DFT results

| compound | space group | method | result |
|---|---|---|---|
| luzonite-type In0.25Ga0.75P | - | PBEsol | lowest optical phonon at the zone centre (negative if imaginary) 78.63 cm⁻¹; birefringence (extraordinary less ordinary index) 0.000 |
| ordered Mo0.5W0.5 | Cmmm | SevenNet-l3i5 (machine-learned potential) | lowest optical phonon at the zone centre (negative if imaginary) 125.7 cm⁻¹ |
| GaAl6As6Bi | R3m | MACE-MPA-0 (machine-learned potential) | lowest optical phonon at the zone centre (negative if imaginary) 30.15 cm⁻¹ |
| Pb3GeS4 | P4/mmm | LDA | lowest optical phonon at the zone centre (negative if imaginary) -145.9 cm⁻¹ |